Cu$_{3}$O$_{4}$ (space group P2$_{1}$/c, #14) | r2SCAN | volume 10.1 Å³ per atom
Co$_{2}$PdSn$_{2}$ (space group I4/mmm, #139) | r2SCAN | volume 16.9 Å³ per atom